DFT results

Task: estimate the DFT-r2SCAN result for monolayer GeSe in the SnS structure (at -2% biaxial strain, in a form with the polar displacement turned along the zigzag axis, on the polar form's lattice) (remark: not checked against measurements; the gap closes away from the polar form, so it's sensitive to the k-mesh).
Answer: energy relative to the polar form 622.89 meV per 4-atom cell